First-principles data

PBEsol on r2SCAN+rVV10 geometries run on SrTiO3 perovskite (2 Y_Ti + 1 O vacancy per 4 f.u.), cell relaxed to zero stress, most favorable configuration found, in space group Pm, pseudocubic coordinate system with a ≤ b ≤ c (remark: not checked against measurements) finished: mean Born effective charge of Sr along a = 2.28 e, mean Born effective charge of Sr along b = 2.54 e, mean Born effective charge of Sr along c = 2.57 e, mean Born effective charge of Ti along a = 5.30 e, mean Born effective charge of Ti along b = 5.33 e, mean Born effective charge of Ti along c = 3.46 e
r2SCAN ΔSCF on HSE06 geometries run on non-crystalline HfO2 layer over a non-crystalline InGaZnO4 underlayer, O atom (bonded to 3 In at 2.08 to 2.29 Å; 2.6 Å from the defect's centre; 4.2 Å into the amorphous InGaZnO4 from the interface) at an O vacancy (charge 0; 5.2 Å into the amorphous InGaZnO4 from the interface) in a stack (remark: atoms' shifts narrowly missed their lab check; one small model of the interface) finished: core-level O 1s binding-energy shift (relative to the same atom without the defect) = -0.12 eV
PBEsol + dilute-defect thermodynamics with r2SCAN vibrations run on La1 Si2 (space group I4_1/amd, No. 141), Si vacancy (remark: the same calculation in r2SCAN missed its lab check on diffusion in compounds) finished: log10 of the equilibrium concentration per lattice site at 400 °C (stoichiometric crystal) = -7.4, log10 of the equilibrium concentration per lattice site at 400 °C (0.2 at.% excess La) = -2.2, log10 of the equilibrium concentration per lattice site at 400 °C (0.2 at.% excess Si) = -9.2
PBEsol run on Hf1 N1 (space group Fm-3m, No. 225), chlorine atoms randomly occupying nitrogen lattice sites, defect-to-lattice-site ratio 2.9:100, corresponding to 6% of the nitrogen positions finished: density of states at the Fermi level = 0.32 states/(eV atom)
HSE06 run on Cl_O in amorphous In-Ga-Zn-O (In:Ga:Zn = 2:1:1), oxygen position formerly bound to gallium (1.84 Å), zinc (1.86 Å) and indium (2.14 Å) (remark: a learned potential made the glass; not checked against measurements; one site in one model; includes a lasting rearrangement of the glass) finished: reaction energy of filling the O vacancy (negative if favourable) (from ½Cl2, charge 0 when empty and +1 when filled, Fermi level at the conduction band minimum) = -2.31 eV, reaction energy of filling the O vacancy (negative if favourable) (from ½Cl2, charge +2 when empty and +1 when filled, Fermi level at the conduction band minimum) = -1.81 eV
harmonic transition-state theory on r2SCAN+rVV10//rev-vdW-DF2 run on the reaction SiN(C(CH3)(NCH(CH3)2))(CH(CH3)2)* → iPr-amd* + Si* on Cu(111), iPr-amd: N,N'-diisopropylacetamidinate (remark: the same calculation in rev-vdW-DF2 missed its lab check on barriers) finished: log10 of the forward rate constant in s⁻¹ (200 °C) = 3.8, log10 of the forward rate constant in s⁻¹ (300 °C) = 5.3, log10 of the forward rate constant in s⁻¹ (400 °C) = 6.4, log10 of the backward rate constant in s⁻¹ (300 °C, per site at unit coverages) = 10.4
RPBE + dilute-defect thermodynamics run on Al4Ca (space group I4/mmm), interstitial Ca (remark: not checked against measurements) finished: effective formation energy at low temperature (stoichiometric crystal) = 3.59 eV
optB88-vdW//rev-vdW-DF2 run on α-ZnP2 (remark: not checked against measurements) finished: energy of formation (from solid Zn and black phosphorus) = -0.27 eV per atom
r2SCAN-D4/SMD//B3LYP-D4 run on HF-induced Si–O bond scission in Si(CH3)(OH)2–OSi(OH)3 (low-k OSG cluster model) in water, 3 extra explicit H2O, [etchant] = 1 M, associative pathway (remark: this method missed its lab check; the change with temperature is unreliable) finished: log10 of the Eyring rate per bond in s⁻¹ (80 °C, 1 mol/L of etchant) = 1.6
r2SCAN+rVV10 run on polar orthorhombic HfO2 (space group 29) with cation-site Mg at 3.12% and compensating O vacancies on 1.56% of the O sublattice, no applied stress, one SQS realization with cell contents Hf31MgO63 finished: mean Born effective charge of Mg = 2.26 e, mean Born effective charge of Hf = 5.17 e, mean Born effective charge of O = -2.58 e
transition-state theory on optB88-vdW//r2SCAN+rVV10 run on clean W(110), MoO2Cl2 adsorbed on a full inhibitor layer of aniline (bound by aniline → C6H6N* + ½ H2; 2.0 per nm²), less one molecule per cell,, lateral cell area: 1.48 nm² (remark: not checked against measurements; with estimated vibrations) finished: Arrhenius activation energy of molecular desorption (400 °C) = 4.40 eV, log10 of the rate constant of molecular desorption in s⁻¹ (250 °C) = -24.4, log10 of the rate constant of molecular desorption in s⁻¹ (400 °C) = -14.9, log10 of the rate constant of molecular desorption in s⁻¹ (550 °C) = -9.0
HSE06-D3(BJ)//r2SCAN+rVV10 run on clean Si(001)-2×1 with +1.5% in-plane biaxial strain, reaction N (adatom) + Si (top layer) → N (top layer) + Si (adatom) (an adatom's exchange into the top layer), 2.44 nm² slab cell (remark: not checked against measurements; its electronic state is in doubt) finished: reaction energy = 0.58 eV
optB88-vdW//rev-vdW-DF2 run on step in which adsorbed CHCHO and adsorbed O react to give adsorbed CHCO and adsorbed OH on Rh(211) (remark: not checked against measurements) finished: reaction energy (each species adsorbed separately) = -0.59 eV
RPBE on r2SCAN+rVV10 geometries run on a shorted capacitor of wurtzite Al0.67Sc0.33N (0001) between Al(111) electrodes, 8 cation planes thick, ordered alloy with zigzag chains of the rarer cation, fcc Al strained to fit the film, abrupt single-domain model, with 1/3 N added for each outermost cation at its top interface, at the top electrode (remark: the same calculation in r2SCAN+rVV10 missed its lab check; an electrode reconstructed; includes any change in the interface's bonding) finished: change in the electron barrier on polarization switching (pointing away from the electrode minus toward it) = -0.02 eV
r2SCAN on r2SCAN+rVV10 geometries run on bare Mo(110), reacted B2H6 (split into B2H5 (on Mo) and H (on Mo)), coverage 0.89 per nm² (remark: other products may be lower) finished: work function with the adsorbate = 4.55 eV
transition-state theory on RPBE//r2SCAN+rVV10 run on H-terminated 4H-SiC(000-1) with bilayer steps, reaction AlCH3(g) + H* → AlH(CH3)* (insertion in a surface bond) at a surface Si atom at a step's edge, 2.62 nm² slab cell (remark: not checked against measurements) finished: log10 of the rate of crossing the barrier in s⁻¹ (from the gas at 1 Torr, per free site, 1100 °C) = -2.5, log10 of the rate of crossing the barrier in s⁻¹ (from the gas at 1 Torr, per free site, 1350 °C) = -1.6, log10 of the rate of crossing the barrier in s⁻¹ (from the gas at 1 Torr, per free site, 1600 °C) = -0.9